Computed values

[r²SCAN] fcc Rh Σ5(001) twist GB with Mo solute, solute coverage of 1.38 nm⁻² (remark: this method missed its lab check): strongest-binding-site segregation energy, relative to the most stable site in bulk Rh (negative if bound) = -0.16 eV